[HSE06] hexagonal La2O3, Mn(La), q = -1, S = 5/2, approximately C_3v symmetry: net spin on all the La atoms = 0.03 electrons, net spin on all the Mn atoms = 4.66 electrons, net spin on all the O atoms = 0.31 electrons